DFT results

Compound; System; Theory; Remark; ΔE_B(Ga 1s, initial state) with respect to the pristine-film Ga average [eV]; Initial-state Ga 1s core-level binding energy shift relative to the same atom in the defect-free structure [eV]
a-InGaZnO₄; "Ga atom (neighbours O at 1.84, 1.85 and 1.87 Å; H at 1.59 Å; nearest metal Zn at 2.69 Å; 1.59 Å from the defect) at an O vacancy holding two H (charge 0; as two H on metals; the missing O was bonded to 1 In, 1 Ga and 1 Zn; nearest metals Ga at 1.9 Å, Zn at 2.3 Å, In at 2.5 Å, Ga at 2.8 Å and Ga at 3.1 Å)"; r2SCAN meta-GGA; "not checked against measurements; a learned potential made the glass; includes a lasting rearrangement of the glass; with the core hole its sign may differ"; 0.04; 0.21